Computed values

SnGeO4 (Cmmm, no. 65), -1% biaxial strain in the (001) plane / rigid-ion Morse (force field) / frequency of the lowest Γ-point optical mode (negative values denote imaginary frequencies): 164.5 cm^-1
PbSi3C4 (Amm2, no. 38) / GFN1-xTB (tight binding) / frequency of the lowest Γ-point optical mode (negative values denote imaginary frequencies): 118.9 cm^-1
gallium mononitride (GaN), +1.2% uniaxial strain along [1-100] / PET-OMAD-S (machine-learned potential) / frequency of the lowest Γ-point optical mode (negative values denote imaginary frequencies): 132.4 cm^-1
HgTe (P3221) / DFT (PBE) / frequency of the lowest Γ-point optical mode (negative values denote imaginary frequencies): 16.77 cm^-1
Sr2CdGeO5 (Pmm2, no. 25) / MACE-MPA-0 (machine-learned potential) / frequency of the lowest Γ-point optical mode (negative values denote imaginary frequencies): -254.8 cm^-1
Zr2HfCN2 (P3m1, no. 156) / MACE-MPA-0 (machine-learned potential) / frequency of the lowest Γ-point optical mode (negative values denote imaginary frequencies): 106.5 cm^-1
Al3P3N8 (P-6, no. 174) / SevenNet-l3i5 (machine-learned potential) / frequency of the lowest Γ-point optical mode (negative values denote imaginary frequencies): 142.6 cm^-1
Ge5SiN8 (I-4, no. 82) / PET-OMAD-S+D3(BJ) (machine-learned potential) / frequency of the lowest Γ-point optical mode (negative values denote imaginary frequencies): 148.5 cm^-1
InGa4AlP6 (R3), -1% biaxial strain in the (0001) plane / r2SCAN+D3(BJ) / frequency of the lowest Γ-point optical mode (negative values denote imaginary frequencies): 73.64 cm^-1 / average high-frequency dielectric constant: 8.891 / directionally averaged long-wavelength refractive index: 2.982
Ag5CuSn2 (Pm) / PET-OMat-S (machine-learned potential) / frequency of the lowest Γ-point optical mode (negative values denote imaginary frequencies): 50.85 cm^-1
TiSiC2 (P63mc, no. 186), -0.8% biaxial strain in the (11-20) plane / DFT (PBE) / frequency of the lowest Γ-point optical mode (negative values denote imaginary frequencies): 80.21 cm^-1
Au2GeP2 (Cmcm) / MACE-MPA-0 (machine-learned potential) / frequency of the lowest Γ-point optical mode (negative values denote imaginary frequencies): -62.06 cm^-1
Ru2RhNiAl4 (R-3m, no. 166) / PET-OMat-S (machine-learned potential) / frequency of the lowest Γ-point optical mode (negative values denote imaginary frequencies): 147.4 cm^-1
InSnTe2 (P4/mmm), +1% biaxial strain in the (001) plane, other dimensions held / r2SCAN meta-GGA / frequency of the lowest Γ-point optical mode (negative values denote imaginary frequencies): 12.10 cm^-1
CdHgTe2 (P3m1, no. 156), -2% biaxial strain in the (0001) plane / DFT-LDA / frequency of the lowest Γ-point optical mode (negative values denote imaginary frequencies): 21.43 cm^-1
PbLaSn2O6 (R32, no. 155) / SevenNet-l3i5 (machine-learned potential) / frequency of the lowest Γ-point optical mode (negative values denote imaginary frequencies): -96.14 cm^-1
Al3As2Sb (I-4m2, no. 119) / DFT (PBE) / frequency of the lowest Γ-point optical mode (negative values denote imaginary frequencies): 71.34 cm^-1
Li4TaIr3O8 (R-3m, no. 166) / PET-OMat-S (machine-learned potential) / frequency of the lowest Γ-point optical mode (negative values denote imaginary frequencies): -221.6 cm^-1
CaCd2As2 (P-3m1, no. 164) / WC / frequency of the lowest Γ-point optical mode (negative values denote imaginary frequencies): 65.67 cm^-1
Ga2Al4As3Sb3 (Cm) / PET-OMAD-S (machine-learned potential) / frequency of the lowest Γ-point optical mode (negative values denote imaginary frequencies): 47.15 cm^-1
W2GeSi (P-6m2, no. 187) / DFT (PBEsol) / frequency of the lowest Γ-point optical mode (negative values denote imaginary frequencies): 145.1 cm^-1
CdHgSSe (R3m, no. 160), +2.4% uniaxial strain along [0001] / DFT (PBEsol) / frequency of the lowest Γ-point optical mode (negative values denote imaginary frequencies): 29.14 cm^-1
PtPdAu2 (P2/m) / EAM (force field) / frequency of the lowest Γ-point optical mode (negative values denote imaginary frequencies): 32.95 cm^-1
Ga3AlAs4 (Pmm2, no. 25), +1% biaxial strain in the (100) plane / PET-OMAD-S (machine-learned potential) / frequency of the lowest Γ-point optical mode (negative values denote imaginary frequencies): 67.44 cm^-1